Calculated properties

r2SCAN+rVV10 predicts that the reaction Ga-O-H* + SiH(NMe2)3 → Ga-O-SiH(NMe2)2* + HNMe2 (next cycle's ligand exchange; following O-H* + GaMe3 → O-GaMe2* + CH4 and then O-GaMe2* + H2O → O-GaMe(OH)* + CH4 and then O-GaMe(OH)* + H2O → O-Ga(OH)2* + CH4; the grafted Ga is bonded to one O and one OH of the surface) on α-cristobalite SiO2(101) with 4.9 single silanols per nm² (1.63 nm² cell) (remark: this method missed its lab check on barriers; a barrierless path may exist; a higher saddle may lie on the way; a lower path may exist; the by-product is still bonded; the starting surface has a lower form) has an E(TS) − E(adsorbed products) of 0.53 eV.
HSE06-D3(BJ)//r2SCAN+rVV10 with a CCSD(T) cluster correction predicts that the reaction SnH3* + H* → SnH2* + H2(g) (elimination from an adsorbed fragment; the group's H leaves with the other site's H) at two bonded surface atoms (Si-SnH3 and Si-H) on otherwise hydrogen-terminated Si(110) surface (cell area 1.25 nm²) (remark: not checked against measurements; the path's product lies well above the lowest) has an E(TS) − E(adsorbed products) of 0.20 eV.
HSE06-D3(BJ)//r2SCAN+rVV10 with a ωB97M-V cluster correction gives the etch step (*N)2SiCl2 + HCl(g) → (*N)SiCl3 + *NH (HCl breaking the Si-N back bond; once the site has reacted with 1 HCl; the site also has a dative bond to *NH2) on β-Si3N4(0001) with 6.0 Cl and 6.0 NH per nm² (1.50 nm² cell) (remark: r2SCAN+rVV10 missed its lab check on barriers; a barrierless path may exist; a higher saddle may lie on the way; includes the relief of any strain from the step before; other bonds change too; the saddle covers only a later part of the step; the saddle covers only part of the step) an activation energy of the reverse reaction of 3.30 eV.